Computed values

Task: estimate the BLYP result for the neutral Ag vacancy (VAg) in Ag₂LaSrGe₂ (P-3m1) (cell size N_atoms = 24).
Answer: density of states within about 0.4 eV of the Fermi level 0.675 states/eV per atom

Task: estimate the SG4 result for Ru5Ir4 (I4/mmm).
Answer: density of states within about 0.2 eV of the Fermi level 0.917 states/eV per atom

Task: estimate the r²SCAN+D3(BJ)-ATM result for the (001) surface of LaVO4 (I41/a) (8.9 Å film).
Answer: surface energy 0.86 J/m²

Task: estimate the GGA-PBEsol result for Bi substituting for Te (next to 1 Hg, 1 Mg and 2 Zn) in Mg2HgZnTe4 (Pm) (1 in 16).
Answer: substitution energy 1.70 eV

Task: estimate the GGA-PBEsol result for Ba8RhPtAg2 (P2/m).
Answer: density of states within about 0.4 eV of the Fermi level 0.636 states/eV per atom

Q: What does r²SCAN give for a substitutional Sb impurity at the P site (SbP) in MnBaP₂Se₈ (P-3) (1 of 6 replaced)?
A: The net spin moment of the cell is 9 μB and the largest spin moment on one atom is 3.432 μB.

Task: estimate the WC result for monteponite (CdO).
Answer: density of states within about 0.4 eV of the Fermi level 0.303 states/eV per atom

Task: estimate the r²SCAN result for a neutral Sc-on-Ga antisite in Sc3RhGa2 (P4/mmm) (24-atom cell).
Answer: largest shift of a host atom 0.245 Å

Q: What does GGA-PBEsol give for the neutral Ba vacancy (VBa) (next to 5 F and 4 O) in CrBa₂O₃F (P4/nmm) (cell size N_atoms = 28)?
A: The net spin moment of the cell is 10 μB and the largest spin moment on one atom is 2.225 μB.

Q: What does LDA give for the (11-20) Cs₃F₂Cl surface (P-3m1) (11.0 Å thick film) (remark: doubtful: it includes the strain energy of another functional's geometry)?
A: The surface energy is 0.28 J/m².

Task: estimate the vdW-DF-cx result for hexagonal delafossite CuScO₂.
Answer: computed widest gap near the Fermi level 2.461 eV and computed gap between filled and empty levels 2.461 eV
As measured, CuScO2 (phase not stated) has an optical gap of 3.3 eV.

Task: estimate the GGA-PBEsol result for Fe₂HfGe (Fm-3m).
Answer: bulk modulus 217 GPa